When YAgGe2Se4 [Fmm2] is calculated with r2SCAN, the magnetic moment is 0.00 μB per atom.

We ran r2SCAN on RbZr6O12 [R-3] and found that its magnetic moment is 0.00 μB per atom.

We ran r2SCAN on Cr3Nb9S16 [C2/m] (remark: the magnetic order is undecided) and found that its magnetic moment is 0.00 μB per atom.

When tetragonal KLiAu [P4/nmm] is calculated with PBEsol, the magnetic moment is 0.00 μB per atom.

When Y5Pd2Au [P4/ncc] is calculated with r2SCAN, the magnetic moment is 0.11 μB per atom.

We ran r2SCAN on tetragonal Si2C [I-42d] and found that its magnetic moment is 0.00 μB per atom.

When tetragonal Ta2NbC3 [I4/mmm] is calculated with r2SCAN, the magnetic moment is 0.00 μB per atom.

When trigonal Ta2Nb2Pb2C3 [P-3m1] is calculated with r2SCAN, the magnetic moment is 0.00 μB per atom.

We ran r2SCAN+rVV10 on CsSc3Te5 [Pnma] and found that its magnetic moment is 0.00 μB per atom.

We ran r2SCAN on rhombohedral CoMn3Mo2N6 [R3m] and found that its magnetic moment is 0.00 μB per atom.

When tetragonal UPt6Ga [P4/mmm] is calculated with r2SCAN, the magnetic moment is 0.00 μB per atom.

When Ra2PO2N2H [Cmc21] is calculated with r2SCAN+rVV10, the magnetic moment is 0.00 μB per atom.

We ran r2SCAN on monoclinic ZnAl6GeP8 [Cm] and found that its magnetic moment is 0.00 μB per atom.

When triclinic MgCrO4 [P-1] is calculated with r2SCAN, the magnetic moment is 0.00 μB per atom.

We ran r2SCAN+rVV10 on Hg4SiTe6 [P213] and found that its magnetic moment is 0.00 μB per atom.

When AgScTi2Te6 [P-31m] is calculated with r2SCAN, the magnetic moment is 0.00 μB per atom.

We ran r2SCAN on La6RhBi3Se2 [C2/m] (remark: the magnetic order is undecided) and found that its magnetic moment is 0.15 μB per atom.

When triclinic In3AsSe6 [P-1] is calculated with r2SCAN+rVV10, the magnetic moment is 0.00 μB per atom.

We ran HSE06+D3 on trigonal MgBeSiC2 [P3m1] and found that its magnetic moment is 0.00 μB per atom.

We ran r2SCAN+rVV10 on monoclinic La27As22Te7 [C2/m] and found that its magnetic moment is 0.00 μB per atom.

When trigonal KLi5Nb6O12 [P-3m1] is calculated with r2SCAN, the magnetic moment is 0.00 μB per atom.

When orthorhombic Sc6Fe2Al [Immm] is calculated with r2SCAN, the magnetic moment is 0.24 μB per atom.

We ran r2SCAN+rVV10 on Ca3HgSn2As2Se2 [P-3m1] and found that its magnetic moment is 0.00 μB per atom.

When monoclinic BaSr3HfSnO7S [C2/m] is calculated with r2SCAN, the magnetic moment is 0.00 μB per atom.

We ran r2SCAN on hexagonal W2Pt2C [P63/mmc] and found that its magnetic moment is 0.00 μB per atom.

When orthorhombic NaTa11B4Bi2 [Pmmm] is calculated with r2SCAN, the magnetic moment is 0.00 μB per atom.

We ran r2SCAN on cubic Sr8Al12AsO24I [P-43m] and found that its magnetic moment is 0.00 μB per atom.

We ran r2SCAN+U on monoclinic NaFeAs2O7 [C2] and found that its magnetic moment is 0.00 μB per atom.

When rhombohedral Rb6OCl4 [R-3c] is calculated with r2SCAN, the magnetic moment is 0.00 μB per atom.

When SrAl2C2 [Pnma] is calculated with r2SCAN, the magnetic moment is 0.00 μB per atom.

When Ti6TaV7S26 [P-3] is calculated with r2SCAN, the magnetic moment is 0.00 μB per atom.

When tetragonal CsPrRu4SiAs3 [P4mm] is calculated with r2SCAN (remark: 4f moments left out), the magnetic moment is 0.00 μB per atom.